Calculated properties

According to r²SCAN, orthorhombic Re2BeSi3 in #38 has a bulk modulus K of 253 GPa.
At the r²SCAN level, monoclinic Ti5NbC5 in #12 shows a bulk modulus K of 235 GPa.
According to r2SCAN+rVV10, NaSrSb in P63/mmc has a bulk modulus K of 32 GPa.
According to r²SCAN, FeGe2 in Fm-3m has a bulk modulus K of 82 GPa.
According to r²SCAN, SrSn2 in P-3m1 has a bulk modulus K of 39 GPa.
At the r²SCAN level, tetragonal FePd2Au in #123 shows a bulk modulus K of 177 GPa.
According to r2SCAN+U, orthorhombic ZnNiRuO4 in #74 has a bulk modulus K of 182 GPa.
At the r²SCAN level, MgZn2GaN3 in Cm shows a bulk modulus K of 151 GPa.
At the r²SCAN level, rhombohedral VGa3Sn in #166 shows a bulk modulus K of 86 GPa.
According to r2SCAN+rVV10, orthorhombic GdSI in #59 has a bulk modulus K of 21 GPa.
According to r2SCAN+U, tetragonal CrOsO4 in #109 has a bulk modulus K of 236 GPa.
According to r²SCAN, LaF2 in I4/mmm has a bulk modulus K of 87 GPa.
According to r2SCAN+U, triclinic CoFe3V2O10 in #1 has a bulk modulus K of 185 GPa.
At the r²SCAN level, SiNF in Pca21 shows a bulk modulus K of 51 GPa.
At the r2SCAN+U level, MoAsO4 in P21/c shows a bulk modulus K of 61 GPa.
According to r²SCAN, hexagonal ReCN in #187 has a bulk modulus K of 383 GPa.
At the r2SCAN+rVV10 level, CsLaSn4S10 in P-1 shows a bulk modulus K of 35 GPa.
At the r²SCAN level, orthorhombic Ni9Ge in #65 shows a bulk modulus K of 213 GPa.
According to r²SCAN, cubic NiPd8Be7 in #221 has a bulk modulus K of 189 GPa.
At the r²SCAN level, tetragonal Co4Pd5 in #139 shows a bulk modulus K of 181 GPa.
According to r²SCAN, Ti5Cu8Ga3 in Pmmm has a bulk modulus K of 145 GPa.
At the r²SCAN level, hexagonal Ti7Co5B6 in #191 shows a bulk modulus K of 192 GPa.
According to r²SCAN, tetragonal Th2TaIr5O2 in #139 has a bulk modulus K of 206 GPa.
According to r²SCAN, rhombohedral Ca3MgTcO6 in #167 has a bulk modulus K of 121 GPa.